Calculated properties

| Formula | Space group | System | Theory | Result |
|---|---|---|---|---|
| wurtzite InAs | P63mc | (11-20) surface, 8.7 Å film | PBE | mean distance to the nearest neighbour 2.645 Å; distance between the film's outermost nuclei 7.029 Å; shortest distance between two atoms 2.628 Å |
| InCu3O2(0001) surface | #166 | 13.0 Å thick | PBEsol | electron affinity 4.13 eV |